Relaxed structures from a DFT study of an ordered monolayer of the alcohol C10H5F17O (R-OH → RO* + H*, R = 1H,1H,2H,2H-perfluorodecyl, H* on a surface anion) on bare rutile GeO2(110)

They can include metastable forms, forms that only their symmetry keeps from distorting, and reference structures, such as a clean host or a free molecule. Many lattices were held, and may come from another functional. Learned potentials proposed many of the starting structures, and made any amorphous part.

A slab (20 C, 34 F, 40 Ge, 10 H and 82 O atoms), relaxed in rev-vdW-DF2 with the first 60 atoms held:
186
Lattice="11.6271 8.4022 0 -3.643 5.0413 0 0 0 48" pbc="T T F"
O -1.823 2.521 1
O 0.502 4.201 1
O 2.828 5.882 1
O 5.153 7.562 1
O 7.479 9.242 1
Ge -0.66 3.361 2.066
Ge 1.665 5.041 2.066
Ge 3.99 6.722 2.066
Ge 6.316 8.402 2.066
Ge 8.641 10.083 2.066
O 0.484 1.776 2.162
O 2.81 3.457 2.162
O -1.805 4.944 2.163
O 5.135 5.137 2.162
O 0.52 6.625 2.163
O 7.46 6.818 2.162
O 2.846 8.305 2.163
O 9.786 8.498 2.162
O 5.171 9.986 2.163
O 7.497 11.666 2.163
Ge 2.324 1.68 2.459
Ge 4.649 3.361 2.459
Ge 6.975 5.041 2.459
Ge 9.3 6.722 2.459
Ge 11.625 8.402 2.459
O 0.502 4.2 3.44
O 2.827 5.881 3.44
O 5.153 7.561 3.44
O 7.478 9.242 3.44
O 9.804 10.922 3.44
O 2.323 1.68 4.256
O 4.649 3.361 4.256
O 6.974 5.041 4.256
O 9.299 6.722 4.256
O 11.625 8.402 4.256
Ge 0.501 4.2 5.282
Ge 2.827 5.881 5.282
Ge 5.152 7.561 5.282
Ge 7.478 9.242 5.282
Ge 9.803 10.922 5.282
O 0.053 2.372 5.391
O 2.378 4.053 5.391
O -1.375 4.349 5.39
O 4.704 5.733 5.391
O 0.95 6.029 5.39
O 7.029 7.413 5.391
O 3.276 7.71 5.39
O 9.355 9.094 5.391
O 5.601 9.39 5.39
O 7.926 11.07 5.39
Ge 1.161 0.84 5.512
Ge 3.486 2.52 5.512
Ge 5.811 4.201 5.512
Ge 8.137 5.881 5.512
Ge 10.462 7.562 5.512
O 2.323 1.68 6.677
O 4.649 3.36 6.677
O 6.974 5.041 6.677
O 9.3 6.721 6.677
O 11.625 8.402 6.677
O -1.808 2.501 7.303
O 0.517 4.18 7.29
O 2.817 5.846 7.277
O 5.189 7.558 7.278
O 7.494 9.219 7.292
Ge 3.996 6.714 8.406
Ge -0.636 3.364 8.506
O -1.758 4.899 8.549
Ge 1.642 5.01 8.518
O 2.886 8.247 8.51
Ge 6.349 8.411 8.519
Ge 8.632 10.06 8.502
O 7.527 11.607 8.545
O 0.463 1.808 8.616
O 2.786 3.487 8.62
O 5.106 5.178 8.581
O 0.554 6.57 8.567
O 7.44 6.849 8.625
O 9.759 8.525 8.619
O 5.211 9.934 8.56
Ge 7.996 13.424 8.63
Ge -1.31 6.707 8.675
Ge 1.021 8.389 8.65
Ge 3.339 10.062 8.655
Ge 5.668 11.745 8.677
O 2.835 5.914 9.7
O 5.114 7.569 9.706
O 9.781 10.954 9.722
O 0.497 4.202 9.801
O 7.468 9.26 9.8
O 1.092 8.349 10.527
O 3.36 9.97 10.528
O 8.053 13.344 10.5
O -1.272 6.658 10.598
O 5.717 11.668 10.599
Ge 2.855 5.861 11.496
Ge 5.172 7.528 11.508
Ge 9.822 10.895 11.517
O 7.003 7.357 11.635
O 0.032 2.333 11.712
O 2.444 4.078 11.689
O 9.405 9.094 11.654
O 4.701 5.739 11.782
Ge -2.497 5.805 11.838
O 1.02 5.979 11.845
Ge -0.077 7.567 11.804
Ge 7.52 9.172 11.841
Ge 4.46 10.837 11.821
Ge 6.882 12.592 11.832
Ge 0.544 4.145 11.873
O -1.342 4.269 11.88
O 3.338 7.62 11.907
O 5.624 9.294 11.896
O 7.994 11.003 11.919
Ge 2.191 9.208 11.959
O 0.997 8.365 13.027
O 3.343 10.088 13.031
O 7.985 13.424 12.998
O 2.3 1.713 13.06
O 9.259 6.754 13.055
H 1.744 2.434 13.522
H 8.722 7.485 13.533
O 7.722 8.792 13.643
O 0.726 3.836 13.694
H 1.448 5.783 14.098
H 7.53 10.691 14.523
C 1.196 4.844 14.616
H 3.021 3.662 14.705
C 7.317 9.629 14.735
F 4.052 5.935 14.79
H 6.229 9.525 14.897
F 10.104 9.855 14.903
H 0.373 5.076 15.312
C 2.412 4.296 15.369
C 3.363 5.366 15.858
H 8.151 8.064 15.959
C 8.063 9.161 15.982
F 6.548 5.475 16.11
C 9.435 9.798 16.112
F 0.943 0.71 16.21
H 2.096 3.683 16.225
F 4.791 3.546 16.369
F 2.707 6.399 16.486
F 9.297 11.103 16.544
F 10.427 7.728 16.703
C 4.398 4.762 16.856
H 7.501 9.427 16.889
C 10.357 9.036 17.111
F 0.199 2.523 17.241
C 5.689 5.577 17.168
C 0.2 1.157 17.266
F 5.369 6.894 17.337
F 4.93 9.579 17.656
F -0.655 4.936 17.838
F 3.736 4.57 18.046
F 2.747 2.085 18.075
F 8.135 6.661 18.137
F 9.746 9.075 18.342
C 6.404 5.06 18.478
C 4.289 10.411 18.533
C 0.882 0.7 18.608
C -1.205 5.913 18.616
F 2.617 8.748 18.567
F -3.044 4.425 18.818
F 1.539 6.273 19.008
F 7.022 10.737 18.959
F 0.363 1.439 19.633
F 5.806 5.646 19.558
F 6.652 8.64 19.586
F 1.162 4.217 19.759
C 6.455 9.947 19.921
C 0.973 5.543 20.012
C -0.565 5.832 20.05
C 4.916 10.225 19.966
F 4.315 9.177 20.598
F 8.33 6.319 20.687
F -0.775 7.02 20.687
F -1.175 4.838 20.759
F 8.477 9.741 21.142
F 2.994 5.392 21.246
C 1.739 5.89 21.329
C 7.217 10.217 21.257
F 1.819 7.226 21.506
F 7.277 11.539 21.52
F 6.602 9.586 22.283
F 1.119 5.337 22.397

A slab (20 C, 34 F, 40 Ge, 10 H and 82 O atoms), relaxed in rev-vdW-DF2 with the first 60 atoms held:
186
Lattice="3.3333 10.0826 0 -8.2938 1.6804 0 0 0 48" pbc="T T F"
O -4.149 0.84 1
O -1.823 2.521 1
O 0.502 4.201 1
O -5.466 7.562 1
O -3.141 9.242 1
Ge -2.986 1.681 2.066
Ge -0.66 3.361 2.066
Ge 1.665 5.041 2.066
Ge -4.303 8.402 2.066
Ge -1.978 10.083 2.066
O -6.456 1.584 2.163
O 0.484 1.776 2.162
O -4.131 3.264 2.163
O -1.805 4.945 2.163
O -5.484 5.137 2.162
O 0.52 6.625 2.163
O -3.159 6.818 2.162
O -0.833 8.498 2.162
O -5.448 9.986 2.163
O 1.492 10.179 2.162
Ge -0.002 0 2.459
Ge -5.97 3.361 2.459
Ge -3.645 5.041 2.459
Ge -1.319 6.722 2.459
Ge 1.006 8.402 2.459
O -4.149 0.84 3.44
O -1.824 2.52 3.44
O 0.502 4.2 3.44
O -5.466 7.561 3.44
O -3.141 9.242 3.44
O -0.002 0 4.256
O -5.971 3.361 4.256
O -3.645 5.041 4.256
O -1.32 6.722 4.256
O 1.006 8.402 4.256
Ge -4.149 0.84 5.282
Ge -1.824 2.52 5.282
Ge 0.502 4.201 5.282
Ge -5.467 7.561 5.282
Ge -3.141 9.242 5.282
O -2.272 0.692 5.391
O 0.053 2.372 5.391
O -3.701 2.668 5.39
O -1.375 4.349 5.39
O -5.915 5.733 5.391
O 0.95 6.029 5.39
O -3.59 7.413 5.391
O -1.264 9.094 5.391
O -5.018 9.39 5.39
O -2.693 11.07 5.39
Ge -7.133 2.52 5.512
Ge -4.808 4.201 5.512
Ge -2.482 5.881 5.512
Ge -0.157 7.562 5.512
Ge 2.168 9.242 5.512
O -0.002 -0.001 6.677
O -5.971 3.36 6.677
O -3.645 5.041 6.677
O -1.32 6.721 6.677
O 1.006 8.402 6.677
O -4.165 0.863 7.294
O -1.842 2.549 7.303
O 0.482 4.225 7.291
O -5.503 7.563 7.279
O -3.136 9.282 7.276
Ge -4.314 8.414 8.403
Ge -3.008 1.678 8.506
Ge -0.65 3.384 8.505
Ge 1.623 5.032 8.521
O -5.533 5.19 8.547
O -3.197 6.883 8.526
Ge -1.961 10.115 8.517
O 1.451 10.235 8.524
O -6.432 1.556 8.626
O 0.45 1.832 8.556
O -4.115 3.234 8.625
O -1.785 4.92 8.618
Ge -3.661 5.062 8.627
O 0.539 6.597 8.62
O -0.879 8.551 8.558
O -5.423 9.946 8.589
Ge -0.02 0.016 8.658
Ge -5.986 3.379 8.678
Ge -1.332 6.738 8.661
Ge 0.994 8.427 8.66
O -1.799 2.497 9.721
O -5.431 7.554 9.706
O -3.155 9.212 9.701
O 0.506 4.189 9.804
O -0.804 10.906 9.804
O -0.087 0.062 10.533
O -3.723 5.157 10.499
O 0.969 8.506 10.532
O -6.043 3.455 10.6
O -1.385 6.803 10.581
Ge -1.844 2.555 11.515
Ge -5.482 7.59 11.502
Ge -3.185 9.285 11.495
O 0.977 6.09 11.644
O -3.69 2.719 11.665
O -1.422 4.348 11.698
O -2.754 11.066 11.654
Ge -7.223 2.528 11.835
Ge -4.795 4.26 11.824
Ge -2.552 5.894 11.836
Ge -0.149 7.642 11.804
O -5.022 9.369 11.82
O -2.307 0.807 11.892
Ge -4.194 0.9 11.862
O -0.016 2.446 11.927
Ge 0.457 4.278 11.889
O -5.947 5.834 11.926
O -3.632 7.497 11.887
O -1.381 9.136 11.909
Ge 2.126 9.303 11.958
O -3.656 5.047 12.994
O -1.299 6.679 13.05
O 0.943 8.43 13.015
O -4.937 11.755 13.031
O -5.939 3.319 13.063
H -5.379 2.569 13.506
H -0.794 5.892 13.487
O -4.395 1.291 13.669
O 0.185 4.624 13.716
H 1.74 6.025 13.985
H -1.087 9.391 14.359
H -5.78 5.25 14.561
C 1.156 5.276 14.554
C -1.422 10.395 14.664
H -2.523 10.377 14.786
F -4.237 7.289 14.899
F -1.935 0.886 15.035
H 0.584 5.853 15.299
C -6.202 5.98 15.265
C -5.054 6.748 15.885
F 0.832 9.026 15.961
C -0.784 10.771 15.999
H -6.741 5.428 16.053
C 0.686 10.4 16.065
H -4.227 1.77 16.189
F -3.929 4.673 16.234
F -1.89 6.252 16.2
F -8.101 1.836 16.524
F -5.523 7.817 16.627
C -4.164 5.886 16.828
H -1.298 10.231 16.809
C -2.778 6.516 17.209
F -2.905 7.872 17.327
C -1.963 0.747 17.397
F -1.841 2.115 17.393
C -0.554 0.12 17.668
F 0.001 5.259 17.966
F -4.884 5.665 17.974
F 2.61 8.9 18.04
F -7.456 3.652 18.258
F -0.337 7.437 18.26
F 0.547 10.474 18.436
F -2.943 11.044 18.471
F -2.434 4.619 18.621
C -2.197 5.962 18.558
C -0.655 6.193 18.723
C 0.25 0.859 18.799
F -5.011 3.064 19.365
F 2.048 6.558 19.432
C -6.928 1.652 19.458
F -2.847 6.58 19.589
F -0.61 1.251 19.781
F -6.704 6.156 20.065
C -0.164 6.076 20.211
C -5.87 2.489 20.26
C 1.371 5.793 20.338
F -4.186 10.842 20.302
F -1.301 10.568 20.697
F -0.837 5.056 20.821
F -2.832 2.514 20.853
F -6.519 3.473 20.948
F -0.455 7.244 20.855
C -5.037 1.652 21.286
C 1.979 6.09 21.747
C -3.761 2.384 21.821
F -5.056 7.278 21.787
F 2.029 7.418 21.983
F -4.082 3.612 22.291
F -5.823 1.359 22.359
F 1.246 5.494 22.714
F -3.235 1.654 22.83
